Computed values

With DFT-r2SCAN, we obtain for Ga3AlPN3 (space group Pm) (-0.8% uniaxial deformation along [100]) a volume of 13 Å³ per atom. With DFT (LDA), we obtain for the Ca-Mg-In compound CaMgIn (space group P4/nmm) (under 2 GPa pressure) a volume of 25 Å³ per atom. Calculations on MgCd3S3Se (space group P3m1) (under 1 GPa pressure) with DFT (LDA) yield a volume of 24 Å³ per atom. Calculations on the Y-Rh-Sn compound YRh2Sn (space group I4/mmm) with DFT-HSE06 yield a volume of 18 Å³ per atom.